revPBE predicts that ordered In$_{0.5}$Al$_{0.5}$N in No. 31 (4.5 GPa) has a calculated minimum vertical band gap of 1.119 eV. In the lab, In0.5Al0.5N (alloy, wurtzite, P63mc) shows an optical gap of 2.56 eV (film, sputtered on sapphire, degenerate n-type 10^20-10^21 cm-3, Burstein-Moss shifted). PBEsol predicts that Fe$_2$NiPdB$_4$ in No. 6 has a net magnetic moment μ of 0.03 μB/atom. LDA predicts that InAlS$_3$ in No. 8 (-1% uniaxial deformation along [010]) has a CBM effective mass of 0.40 m_0. r2SCAN gives W$_3$TaSi$_5$ in No. 8 a formation energy of -0.22 eV per atom.